Calculated properties

r²SCAN+U+rVV10 gives (NH4)2Mn3(P2O7)2·2H2O [P2_1/c, #14] a P 3p electron count per atom (filled states) of 1.1, a DOS-weighted average of E − E_VBM over occupied P 3p states of -6.51 eV, an O 2p electron count per atom (filled states) of 5.1 and a DOS-weighted average of E − E_VBM over occupied O 2p states of -4.34 eV.
r2SCAN predicts that LiSr2Ge3 [Pnnm, #58] has a Sr 4d partial density of states at the Fermi level per eV per Sr atom of 0.21, a Ge 4s partial density of states at the Fermi level per eV per Ge atom of 0.003 and a Ge 4p partial density of states at the Fermi level per eV per Ge atom of 0.20.